compound & symmetry & case & theory & result \\
\hline
Nb$_7$Mn$_6$ & R$\bar{3}$m, #166 & (10$\bar{1}$1) slab, 4.2 Å film & DFT-r2SCAN & mean distance to the nearest neighbour 2.618 Å; distance between the film's outermost nuclei 3.643 Å; shortest distance between two atoms 2.518 Å \\
pyrophyllite dehydroxylate (Al$_2$Si$_4$O$_{11}$) & - & sheet, 2 layers & HSE06+D3 & mean distance to the nearest neighbour 1.626 Å; height between the outermost atoms 16.15 Å; mean spacing of the layers 9.368 Å \\
MgAg$_3$In$_3$ & - & (0001) film, about 11 Å thick (on the ordered crystal's own axes), with Zn for the outermost In & DFT-PBEsol & mean distance to the nearest neighbour 2.680 Å; height between the outermost atoms 8.545 Å; distance from a replaced site to the nearest atom of the rest of the film 2.623 Å \\
RhCu$_5$ & P4/mmm, #123 & (110) slab, 5.5 Å film & DFT-r2SCAN & mean distance to the nearest neighbour 2.484 Å; distance between the film's outermost nuclei 3.745 Å; shortest distance between two atoms 2.448 Å \\
Ir$_2$Zn$_2$B & P4/mbm, #127 & (100) slab, 11.3 Å film & DFT-r2SCAN & mean distance to the nearest neighbour 2.237 Å; distance between the film's outermost nuclei 10.41 Å; shortest distance between two atoms 2.005 Å \\
Rb2NbO3F & - & (100) film, about 10 Å thick, with Cs for the outermost Rb & DFT-PBEsol & mean distance to the nearest neighbour 2.199 Å; height between the outermost atoms 8.781 Å; distance from a replaced site to the nearest atom of the rest of the film 2.837 Å \\
ZrCuSn & Pnma, #62 & (010) slab, 6.5 Å film & DFT-r2SCAN & mean distance to the nearest neighbour 2.678 Å; distance between the film's outermost nuclei 4.765 Å; shortest distance between two atoms 2.589 Å \\
BeAg2SnSe4(100) & I-4 & film 11.8 angstroms in thickness & DFT-r2SCAN & mean distance to the nearest neighbour 2.383 Å; distance between the film's outermost nuclei 12.18 Å; shortest distance between two atoms 2.195 Å \\
MgScHfFe & P4mm, #99 & (110) slab, 8.6 Å film & DFT-r2SCAN & mean distance to the nearest neighbour 2.665 Å; distance between the film's outermost nuclei 6.926 Å; shortest distance between two atoms 2.428 Å \\
Zr$_5$Ti$_4$Ir$_4$ & I4/m, #87 & (101) slab, 4.0 Å film & DFT-r2SCAN & mean distance to the nearest neighbour 2.554 Å; distance between the film's outermost nuclei 3.131 Å; shortest distance between two atoms 2.354 Å \\
alpha-Cu$_3$V$_2$O$_8$ & - & (001) slab, 12.1 Å film & DFT-r2SCAN & mean distance to the nearest neighbour 1.753 Å; distance between the film's outermost nuclei 10.59 Å; shortest distance between two atoms 1.662 Å \\
In2Ga3As3Sb2 & Cm & (010) surface, 4.2 Å film & DFT-r2SCAN & mean distance to the nearest neighbour 2.490 Å; distance between the film's outermost nuclei 3.125 Å; shortest distance between two atoms 2.389 Å \\
ZrIrCu & Cmcm, #63 & (100) slab, 4.2 Å film & DFT-r2SCAN & mean distance to the nearest neighbour 2.553 Å; distance between the film's outermost nuclei 1.971 Å; shortest distance between two atoms 2.547 Å \\
Co2PtNi4 & Imm2 & (010) surface, 8.7 Å film & DFT-PBEsol & mean distance to the nearest neighbour 2.419 Å; distance between the film's outermost nuclei 7.142 Å; shortest distance between two atoms 2.350 Å \\
Sc2Fe3Cu & P63/mmc & (10-10) surface, 8.3 Å film & DFT-r2SCAN & mean distance to the nearest neighbour 2.542 Å; distance between the film's outermost nuclei 7.122 Å; shortest distance between two atoms 2.344 Å \\
Mo$_4$InGeC$_2$ & P$\bar{6}$m2, #187 & (11$\bar{2}$0) slab, 6.2 Å film & DFT-r2SCAN & mean distance to the nearest neighbour 2.208 Å; distance between the film's outermost nuclei 5.012 Å; shortest distance between two atoms 1.990 Å \\